r2SCAN on HSE06 geometries gives Tc on Zr's site in monoclinic ZrO2 (P21/c) (charge +1, spin 1, about C1 symmetry, nucleus: Zr with 7 O at 2.04 to 2.28 Å, 3.43 Å from the atom with the most spin) (remark: not checked against measurements) a ⁹¹Zr nuclear quadrupole coupling constant (NQCC) of -23.6 MHz.